Calculated properties

Sr₂MnCoO₆ (#123), -0.8% biaxial strain in the (100) plane
functional: MACE-MPA-0 (machine-learned potential)
volume: 11.6 Å³/atom

HfTaNbC₃ (#164), P-3m1 order with 33% unlike pairs
functional: PET-OMat-S (machine-learned potential)
formation energy from the elements: -0.75 eV/atom

1T-HfSe2 (P-3m1), +1.6% biaxial strain in the (0001) plane, other dimensions held
functional: PBE+D3(BJ)
lowest Γ-point phonon frequency excluding acoustic modes (imaginary reported as negative): 93.89 1/cm

ordered Ga₀.₂₅Al₀.₇₅As (#38), +1.2% biaxial strain in the (100) plane
functional: GLLB-SC
calculated minimum vertical band gap: 1.748 eV
experiment: unstrained Ga0.25Al0.75As (alloy, F-43m): smallest direct gap = 2.42 eV (300 K, Schottky barrier photoresponse)